Simulation summary

monoclinic ZrO$_{2}$ (P2$_{1}$/c), Pd at the Zr position ($\mathrm{Pd_{Zr}}$), charge -3, spin 1/2, about C1 symmetry, nucleus: Zr with 7 O at 2.06 to 2.32 Å, 2.93 Å from the atom with the most spin
functional: HSE06
remark: hardly checked against measurements for such a metal; the isotropic part is numerically unsure by about 3 MHz; the isotropic part lacks core polarization
a$_{iso}$(⁹¹Zr): 2.44 MHz

ordered Hf$_{0.5}$Zr$_{0.5}$O$_{2}$ (Pc), Pt at the Hf position ($\mathrm{Pt_{Hf}}$), polar orthorhombic phase, Hf and Zr in alternate (001) planes, charge -3, spin 1/2, about C1 symmetry, nucleus: Zr with 7 O at 2.02 to 2.33 Å and 1 Pt at 2.77 Å, 2.77 Å from the atom with the most spin
functional: r2SCAN on HSE06 geometries
remark: hardly checked against measurements for such a metal; this charge is never the stable one; the isotropic part is numerically unsure by about 3 MHz; the isotropic part lacks core polarization; in a test radical the isotropic part was over 25% off the all-electron value
a$_{iso}$(⁹¹Zr): 2.83 MHz

monoclinic HfO$_{2}$ (P2$_{1}$/c), pair made of La at the Hf position and Zr at the Hf position ($\mathrm{La_{Hf}}$–$\mathrm{Zr_{Hf}}$), charge +1, spin 1, about C1 symmetry, nucleus: Zr with 7 O at 2.05 to 2.20 Å, part of the defect, 2.05 Å from the atom with the most spin
functional: PBEsol on HSE06 geometries
remark: the isotropic part is numerically unsure by about 3 MHz; the isotropic part lacks core polarization
a$_{iso}$(⁹¹Zr): 5.15 MHz

zircon (ZrSiO$_{4}$), pair made of an O-site vacancy and H in an interstitial position ($\mathrm{V_{O}}$–$\mathrm{H_{i}}$), charge 0, spin 1/2, about Cs symmetry, nucleus: Zr with 7 O at 2.09 to 2.30 Å and 1 H at 2.36 Å, 3.76 Å from the atom with the most spin
functional: DD-PBE0 on HSE06 geometries
remark: hardly checked against measurements for such a metal; this charge is never the stable one; much of the isotropic part may be the PAW potential's error; the isotropic part is numerically unsure by about 3 MHz; the orbital term is left out, and may be large; the isotropic part lacks core polarization
a$_{iso}$(⁹¹Zr): 17.2 MHz